DFT results

GGA-PBEsol gives a two-dimensional crystal of ordered Hf0.5Zr0.5SeTe [No. 6] (N = 2 layers) a density of states within about 0.2 eV of the Fermi level of 0.212 states/eV per atom.
r²SCAN gives Si5C(100) surface [No. 119] (d_slab = 5.4 Å, hydrogen termination) an ionization energy of 4.3 eV.
PET-OMat-S+D3(BJ) (machine-learned potential) gives a two-dimensional crystal of ordered InTe0.5Se0.25S0.25 [No. 6] (1L) a cleavage energy of 0.3 J/m².
MACE-MPA-0 (machine-learned potential) predicts that IrNiSi2 [Pmc21] (remark: without LO-TO splitting) has a highest zone-center phonon of 403 cm⁻¹.